crystal  theory  result
Se impurity occupying Si site 8 in the amorphous Ti0.50Si0.50 contact film on Si (sample 7, neighbouring atoms: 8 Ti and 1 Si)  r2SCAN (VASP, relaxed)  energy of segregation from the bulk -1.73 eV; electron barrier height shift -0.0253 eV; dopant-induced volume change 1.78 Å³
O/Pt(1 ML)/Ir(111)  PET-MAD (a learned potential)  ΔE_ads(O, θ = 1/4 ML) -1.74 eV; differential Ead of O (θ from 1/4 to 1/2 ML) -1.02 eV; differential O adsorption energy from 1/2 to 1 ML 0.285 eV; perpendicular O–substrate stretch at θ = 1/4 ML 462 1/cm